First-principles data

SrAuSn2Ge in I4mm | PET-OMAD-S (machine-learned potential) | frequency of the lowest Γ-point optical mode (negative values denote imaginary frequencies) 47.42 1/cm
Sc5Al3 in P4/mmm | DFT (PBEsol) | cell length a 3.123 Å | lattice constant c 16.53 Å | D_calc 3.148 g cm⁻³ | average distance from each atom to its closest neighbor 2.947 Å
Rh7Si in Fm-3m | N12 | Poisson's ratio from the Hill-averaged bulk and shear moduli 0.283 | polycrystalline longitudinal elastic wave velocity vl 6.240 km/s | isotropic aggregate VS 3.431 km/s | ΘD (elastic) 478.5 K
Cr4CoRh in F-43m | HSE06 hybrid DFT | average volume per atom 11.5 Å³ per atom
CuGaOSe in P3m1, P = 5 GPa | r2SCAN meta-GGA | average volume per atom 16.1 Å³ per atom
LaFe2C2 in I4/mmm | HSE06 hybrid DFT | formation energy 0.32 eV per atom
BaAg2Sn3 in P6/mmm | HSE06 hybrid DFT | average volume per atom 27.1 Å³ per atom
NiAs-type NbS, [11-20] axis strained uniaxially by -1.5% | DFT-LDA | density of states within about 0.2 eV of the Fermi energy 0.682 states/eV per atom | mean carrier speed at the Fermi energy 5.080 10⁵ m/s
CuSc2AlO5 in P3m1 | r2SCAN+rVV10 | cell length a 3.105 Å | lattice constant c 12.29 Å | D_calc 4.215 g cm⁻³ | average distance from each atom to its closest neighbor 1.998 Å
ZnSbSe2I in C2/m | HSE06 hybrid DFT | computed direct gap Eg,dir 2.084 eV
perovskite SrBiO3, +3% biaxial strain in (010), no Poisson relaxation | r2SCAN meta-GGA | E_onset (α = 10 μm⁻¹) 1.329 eV | power reflection coefficient at 589 nm 11.73 % | refractive index at 589 nm 1.914 | imaginary part of the refractive index at 589 nm 0.426 | refractive index at 193 nm 1.716 | imaginary part of the refractive index at 193 nm 1.438
AmBi in R-3m | vdW-DF2 | formation energy -0.61 eV per atom